Compound  Space group  Method  Atomic volume [Å^3/atom]
Cs2C14As3  P-1  r²SCAN+rVV10  18.9
NaReN₂  P6₃/mmc  r²SCAN+rVV10  10.3
MgZn2N2  P-3m1  r²SCANh  10.8
Cu₇V₁₂O₃₃  P1̄  r²SCAN+U  11.4
In5Os(BO3)6  P-3  DFT (r2SCAN)  10.3
La₃Sc₂Al₃O₁₂  Ia3̄d  DFT (r2SCAN)  12.9
Mn₂FeNbO₆  R3  r²SCAN+U+rVV10  11.1
BaAc₃Cu₂N₄  Amm2  DFT (r2SCAN)  19.7
SrLaAl2O5F  Cmcm  DFT (r2SCAN)  11.0
K9Ti5ON9  Ima2  r²SCANh  18.6
K₂BiInS₄  P2/c  r²SCAN+rVV10  25.3
TiVO₄  C2/m  r²SCAN+U  11.7
Cr₂W₂O₉  R3̄c  r²SCAN+U  10.6
BaSn₂Bi  R3̄m  r²SCAN+rVV10  32.5
Na₂Si₄O₉ (sodium tetrasilicate)  P1̄  r²SCAN+rVV10  13.5
Ti2Sn2WMoO14  P-1  r²SCAN+rVV10  11.4
Rb2GeBr4  Pnma  DFT (r2SCAN)  36.6
Ra₂PO₂N₂H  P2₁2₁2₁  r²SCAN+D4  15.3
Rb₂LuScO₄  C2/m  r²SCAN+rVV10  15.3
Ti₃V₂Si₃  P6₃/mcm  DFT-PBEsol  14.0
TlGe₅₂Bi  R3m  r²SCANh  23.2
Li₂GaAlO₄  Imma  DFT (r2SCAN)  8.3
indium beta-alumina (InAl₁₁O₁₇)  -  DFT (r2SCAN)  10.7
AgSnF₅  C2/c  DFT (r2SCAN)  16.5
RbCa₂AsI₂  P3̄m1  r²SCAN+rVV10  34.9
Pd₃Au₃Zn₂Al₄  P3̄m1  DFT (r2SCAN)  14.9
CoNi₂OsRhIr₂Pt₃  P4mm  DFT-PBEsol  13.2
Ga2Al2O5  C2/c  hybrid DFT (HSE06)  13.7
Ti₄Cd₃ZnB₇  P3̄m1  DFT (r2SCAN)  11.9
Lu₅Ge₃  I4/mcm  DFT (r2SCAN)  22.5
Ba3IrO6  R-3c  DFT (r2SCAN)  17.8
Mg3Te2Se  Cc  HSEsol  30.5